DFT results

* LaPd3Zn2 (P6/mmm): r2SCAN worst-axis resistivity scaling figure of merit ρ_0 × λ 20.8 ×10⁻¹⁶ Ω m²
* Li2BaAl2Ge2 (R-3m): r2SCAN worst-axis resistivity scaling figure of merit ρ_0 × λ 107 ×10⁻¹⁶ Ω m²